r2SCAN+U run on geikielite (MgTiO3) in R-3 finished: density = 3.89 g/cm³; vs measured: density = 3.91 g/cm³ (298 K)
r2SCAN meta-GGA run on barium zinc neptunium nitride (BaZnNpN3) in P2_1/m finished: density = 8.16 g/cm³, cohesive energy = 4.73 eV/atom
r2SCAN meta-GGA run on lanthanum samarium antimonide (LaSmSb) in I4/mmm finished: density = 7.40 g/cm³, energy above competing phases = 13 meV/atom, states at Fermi level = 0.86 per eV per atom
r2SCAN meta-GGA run on Hg2NI in P63/mmc finished: density = 7.87 g/cm³, energy above competing phases = 381 meV/atom, cohesive energy = 1.53 eV/atom
r2SCAN meta-GGA run on Au-In compound AuIn2 in Fm-3m finished: density = 9.99 g/cm³, cohesive energy = 3.05 eV/atom, states at Fermi level = 0.33 per eV per atom; vs measured: density = 10.3 g/cm³
r2SCAN meta-GGA run on ThZnSbN in P4/nmm finished: density = 8.48 g/cm³, energy above competing phases = -68 meV/atom, cohesive energy = 4.85 eV/atom
DFT (PBE) run on YSb in P63/mmc, no spin finished: density = 5.68 g/cm³, cohesive energy = 4.55 eV/atom, states at Fermi level = 0.16 per eV per atom; vs measured: YSb (Fm-3m): cohesive energy = 911 kJ/mol (heats of formation); YSb (cubic, Fm-3m): density = 5.97 g/cm³
r2SCAN meta-GGA run on CsZn4P3 in P4/mmm finished: density = 4.72 g/cm³, energy above competing phases = -46 meV/atom, cohesive energy = 2.51 eV/atom
r2SCAN meta-GGA run on hafnium vanadium nitride (HfV2N) in P4/nmm finished: density = 9.41 g/cm³, energy above competing phases = 36 meV/atom, cohesive energy = 6.11 eV/atom, states at Fermi level = 0.56 per eV per atom
rev-vdW-DF2 run on POI3 in C2/m finished: density = 4.09 g/cm³, energy above competing phases = 95 meV/atom
r2SCAN+U run on CuMnF4 in P21/c finished: density = 4.78 g/cm³, energy above competing phases = 11 meV/atom
r2SCAN meta-GGA run on ScFe4Si2 in Pnnm finished: density = 5.84 g/cm³, energy above competing phases = 19 meV/atom, cohesive energy = 4.96 eV/atom, states at Fermi level = 0.49 per eV per atom
DFT (PBE) run on sodium manganese chromium sulfide (Na3MnCrS5) in C2/m finished: density = 3.00 g/cm³, energy above competing phases = 8 meV/atom, cohesive energy = 3.54 eV/atom
r2SCAN+D4 run on NH4PCl4 in C2/m finished: density = 1.56 g/cm³
DFT (PBE) run on Y3TlN in Pm-3m finished: density = 7.19 g/cm³, energy above competing phases = -97 meV/atom, cohesive energy = 4.94 eV/atom, states at Fermi level = 0.40 per eV per atom
r2SCAN meta-GGA run on Pd-Hg compound PdHg in Imma finished: density = 14.52 g/cm³, energy above competing phases = 23 meV/atom, cohesive energy = 2.48 eV/atom, states at Fermi level = 0.27 per eV per atom; vs measured: PdHg (potarite, P4/mmm): density = 15.09 g/cm³ (calculated from cell, X-ray)